[DFT (PBEsol)] NaLiZnSe2 [C2/m], (010) surface, 4.0 Å film: EA = 2.69 eV
[HISS] Fr2RbLuF6 (francium rubidium lutetium fluoride) [Fm-3m], (110)-oriented surface, 13.6 Å film: EA = 1.37 eV